Compound, Symmetry, Method, Remark, Formation energy from the elements [eV per atom]
Zr3O2S, P63/mmc, revTPSS, doubtful: it includes the strain energy of another functional's geometry, -2.1
Ba2CuAl7, "P-4m2, tetragonal", DFT (LDA), -, -0.2
Ag3CuAu2Sn2, Amm2, hybrid DFT (HSE06), doubtful: it includes the strain energy of another functional's geometry, 0.0
CuTaGe, "I4/mmm, tetragonal", PET-OMat-S (machine-learned potential), -, -0.2
MgZn2Se2Te, "Cmc2_1, orthorhombic", DFT (r2SCAN), -, -0.9
Hf4Mo, "I4/m, tetragonal", DFT (LDA), doubtful: it includes the strain energy of another functional's geometry, 0.0
B5N2P2As, Cm, hybrid DFT (HSE06), -, -0.3
ZrIrCuIn, "F-43m, cubic", PET-MAD-S 1.6 (machine-learned potential), -, -0.5
CaHfSb2, R3m, optB86b-vdW, doubtful: it includes the strain energy of another functional's geometry, -0.7
SrBeSi2As4, "I-4, tetragonal", r2SCAN+rVV10, -, -0.2
BaPb2S3, "P-3m1, trigonal", DFT (LDA), -, -1.1
cubic cesium silver antimony bromide, -, SevenNet-l3i5 (machine-learned potential), -, -1.2